Calculated properties

crystal & functional & remark & top-to-bottom penetration barrier (E_b) from the as-landed adsorbed state [eV] & through-sheet diffusion barrier from below, starting at the landing site [eV] \\
\hline
single Zr atom on bicrystalline freestanding monolayer h-BN, 21.8° tilt boundary, 5-7 ring structure with N-N bonds & rev-vdW-DF2 on r2SCAN+rVV10 geometries & not checked against measurements; a trap on the path costs more to leave; from below, a trap on the path costs more to leave; the highest hop lies on one face, not in the crossing; assumes that the spin changes freely & 0.40 & 0.45 \\
lone calcium atom on a free-standing one-layer 1H-NbS2 membrane with one missing S atom in the top face & r2SCAN+rVV10 on rev-vdW-DF2 geometries & not checked against measurements; noisy, as this method makes the sheet falsely magnetic & 4.24 & 4.24 \\